DFT results

| Compound | Space group | System | Functional | Result |
|---|---|---|---|---|
| SnSi5C6 | R3 | - | PET-OMat-S (machine-learned potential) | elastic stiffness constant C44 134.2 GPa; Poisson's ratio (Hill) 0.173; HV (empirical estimate) 24.00 GPa; longitudinal acoustic velocity (polycrystalline average) 9.982 km/s; transverse elastic wave velocity in the polycrystal 6.276 km/s; Debye temperature ΘD from the average sound velocity 915.1 K |
| Zr2Ta3C3Si2 | R3m, no. 160 | on the lattice of Ta3Ti2C3Si2 | DFT-PBEsol | mean density of states in a window of roughly ±0.2 eV centred on EF 0.506 states/eV per atom |